Computed values

* AgAlGe [Ama2, orthorhombic]: GGA-PBEsol volumetric mass density 6.63 g/cm3, Fermi-level density of states 0.37 per eV per atom